DFT results

transition-state theory on rev-vdW-DF2//r2SCAN+rVV10 run on hydroxylated (-111) surface of monoclinic HfO₂ with terminal and bridging OH coverages of 2.3 and 2.3 nm⁻², respectively, bis(cyclopentadienyl)ruthenium adsorbed, 1.31 nm² cell, gas at 10 Pa (remark: not checked against measurements; the reference surface relaxed to a lower form) finished: log₁₀ of the equilibrium fractional surface coverage of the undissociated molecule at 250 °C, reactions excluded = -7.0
transition-state theory on rev-vdW-DF2//r2SCAN+rVV10 run on TiN(100) (clean surface), HfCl4 adsorbed on a full inhibitor layer of aniline (bound by aniline → C6H6N* + ½ H2; 4.5 per nm²), less one molecule per cell,, 1.78 nm² cell, gas at 10 Pa (remark: not checked against measurements; with estimated vibrations) finished: log₁₀ of the equilibrium fractional surface coverage of the undissociated molecule at 250 °C, reactions excluded = -9.4